Computed values

La4AuAl (space group P4/mmm) by BEEF-vdW => calculated band gap 0.00 eV